Simulation summary

HSE06 gives the point defect Au$_{\mathrm{Ga}}$ in InGaZnO$_{4}$ (No. 10) (Ga and Zn ordered in rows, charge -1, spin 1/2, about Cs symmetry, nucleus: O with 1 Ga at 1.82 Å, 2 Zn at 1.92 to 2.12 Å and 1 Au at 2.26 Å, 2.26 Å from the atom with the most spin, mean of 2 alike) a ¹⁷O Fermi contact term of -50.4 MHz, an A$_{dip}$(¹⁷O) (A∥ = A$_{iso}$ + 2A_dip) of -16.3 MHz, an oxygen-17 quadrupole coupling constant (QCC) of 3.30 MHz, an electric field gradient asymmetry parameter of 0.60, a N↑ − N↓ in the atom's Voronoi cell of 0.094 electrons and an atomic s spin population ρ$_{s}$ (PAW sphere) of 0.006 electrons. PBEsol on rescaled r2SCAN geometries predicts that one He atom captured by the Si monovacancy in RhSi (No. 62) (remark: not checked against measurements) has a log10 of the vacancy-to-host-atom ratio at which half of the helium is trapped at 100 °C of -31.7, a log10 of the vacancy-to-host-atom ratio at which half of the helium is trapped at 400 °C of -18.0 and a log10 of the vacancy-to-host-atom ratio at which half of the helium is trapped at 800 °C of -11.7. optB88-vdW//rev-vdW-DF2 predicts that Al(dmap)Cl adsorbed on Al-terminated Ni2Al3(10-11) (dmap: 1-dimethylamino-2-propoxide) (remark: the same calculation in rev-vdW-DF2 missed its lab check) has a ΔE$_{f}$ relative to Al(s), CH$_{4}$(g), H$_{2}$O(g), NH$_{3}$(g), HCl(g) and H$_{2}$(g) of -0.32 eV. rev-vdW-DF2 predicts that the reaction SiH2I* → SiH2* + I* on Si-terminated ZrSi2(021) (axes c < a < b) (remark: this method missed its lab check; a pose with a barely broken bond is lower) has an activation energy (E$_{a}$) relative to the adsorbed reactant state of 0.19 eV. HISS predicts that H interstitial close to the Ge(001)/SiO$_{2}$ interface (depth of 1.0 Å in amorphous SiO$_{2}$ from interface 2, 1 O neighbor(s) in charge state +1, 1 Ge neighbor(s) in charge state -1) (remark: one site in one model; a metastable level in HSE06; its rebonding leaves an atom further out short of a bond; the H stays a proton, with its electrons on the stack's own atoms; its depth differs with its charge; the same calculation in HSE06 missed its lab check) has a (0/-1) charge transition level above the Ge VBM of 0.45 eV. ωB97X-D3(BJ) (ωB97X-V for some structures) predicts that the reaction of WH$_{2}$(O)Cl$_{2}$ with H$_{2}$ to form WH$_{3}$(O)Cl and HCl in the gas phase has an activation entropy ΔS‡ at 298 K and 1 bar for the singlet pathway from isolated reactants of -116.3 J/(mol K) and a vibrational zero-point component of Δ‡H on the singlet PES referenced to the separated reactants of 8.8 kJ/mol. r²SCAN gives an O atom (bonded to 4 Zn; 3.52 Å from the defect) at interstitial H (charge -1; as a hydroxyl; nearest metals Zn at 2.2 Å, Zn at 2.3 Å, Zn at 2.4 Å, Zn at 2.4 Å and Zn at 2.5 Å) in amorphous indium-zinc oxide (1:5 In:Zn) (remark: not checked against measurements; a learned potential made the glass; metals trap two of the electrons, and in HSE06 such forms are almost never as stable as charge +1; includes a lasting rearrangement of the glass; without the cell's charged background, about 0.2 eV higher per unit of positive charge; with the core hole its sign may differ) an O 1s BE shift (initial state only) vs. mean O BE of the defect-free film of -0.18 eV and an initial-state O 1s core-level binding energy shift relative to the same atom in the defect-free structure of -0.11 eV. r²SCAN predicts that Ni at the (11$\bar{2}$3)[1$\bar{1}$00] symmetric tilt grain boundary of hcp Ru (0.83 nm² per solute atom) (remark: not checked against measurements; the host has moments that may be an artifact) has an E$_{seg}$^FS (substitutional site in bulk Ru → most stable site on either fracture surface, negative = bound) of -0.89 eV. ωB97M-V/SMD//B3LYP-D4 predicts that the aqueous oxidation of the Si-Si bond of SiF-Si at a corner of a ten-atom cage cut from silicon and capped with H, as on a (111) face (a cluster model of silicon) by H2SO5 (+3 explicit H2O, [preassociated etchant] = 1 M, one-step oxidation) (remark: this method missed its lab check) has a gas-phase ΔE$_{el}$ part of the activation Gibbs energy at 25 °C of 177.7 kJ/mol, a ΔΔG‡_solv (continuum model, 25 °C) of -121.8 kJ/mol, a ZPE contribution to ΔG‡ at 25 °C of -0.7 kJ/mol, a thermal enthalpy contribution to ΔG‡ at 25 °C of 0.4 kJ/mol and an entropic contribution (−TΔS‡) to the Gibbs free energy of activation at 25 °C of 57.4 kJ/mol. r²SCAN predicts that a Ga atom (bonded to 4 O; 3.66 Å from the defect) at an O vacancy (charge 0; the missing O was bonded to 1 In and 2 Ga; nearest metals Ga at 1.7 Å, Ga at 2.0 Å, In at 2.4 Å, In at 2.9 Å and Ga at 3.7 Å) in amorphous indium-gallium oxide (2:1 In:Ga) (remark: not checked against measurements; a learned potential made the glass; it may ionize in a larger cell; with the core hole its sign may differ) has a Ga 1s BE shift (initial state only) vs. mean Ga BE of the defect-free film of 0.37 eV and an initial-state Ga 1s core-level binding energy shift relative to the same atom in the defect-free structure of -0.01 eV. optB86b-vdW on r2SCAN geometries gives Mn diffusing by the vacancy mechanism in Ta$_{2}$AlC (No. 194) (substituting for Al, as a complex with a vacant Al site) (remark: not checked against measurements) a solute–vacancy binding enthalpy at 0 K (positive when the pair is bound) of -0.11 eV. r2SCAN+rVV10 gives the reaction O-H* + Sn(dmamp)2 → O-Sn(dmamp)* + Hdmamp (first ligand exchange; dmamp = 1-dimethylamino-2-methyl-2-propoxo) on hydroxylated rutile SnO$_{2}$ (110) surface with terminal and bridging OH densities of 4.7 and 4.7 nm⁻² respectively (lateral cell area of 1.29 nm²) (remark: sensitive to the slab's thickness) a bond distance of the new Sn-O bond in the product state of 2.05 Å. rev-vdW-DF2 gives the reaction NH* + O* → OH* + N* on Co/Si-terminated CoSi2(110) (remark: this method missed its lab check; the top lies below the separated reactants or products) an activation barrier with respect to the separately adsorbed reactants of 1.39 eV. rev-vdW-DF2 gives the band of the rock of NH2 bonded to Hf and Si (mixed with the twist of NH2 bonded to Hf and Si; one mode per cell) at the reacting site after the step N-H* + HfCl4 → N-HfCl3* + HCl on NH$_{2}$/NH-terminated β-Si$_{3}$N$_{4}$(0001) (6.0 NH$_{2}$ nm⁻², 6.0 NH nm⁻²) (A$_{cell}$ = 1.5 nm²) (remark: such values missed their lab check in r2SCAN+rVV10; the product may have lower forms) a harmonic wavenumber of 831 cm⁻¹. HSE06 gives a Si vacancy near the interface of Al$_{2}$O$_{3}$ on the (0001) face of 4H-SiC (5.9 Å into the 4H-SiC from interface 1, the Si face, (0001), of 4H-SiC against Al2O3, at a site bonded to 4 C, Fermi level at the VBM of 4H-SiC, against Si) (remark: one site in one model; not checked against measurements) an E$_{f}$ (q = -1) of 9.52 eV, an E$_{f}$ (q = -2) of 11.93 eV, an E$_{f}$ (q = -3) of 14.62 eV and an E$_{f}$ (q = -4) of 17.78 eV. PBEsol at r2SCAN's lattice gives P on Si's site next to a vacancy of Hf in HfSiO4 (I41/amd) (charge -3, C2v symmetry, local vibrational mode: the 2nd highest of 2) (remark: its lab check passed, but had no case like this; may lie within the host's longitudinal optical band) a harmonic wavenumber of 1131 cm⁻¹.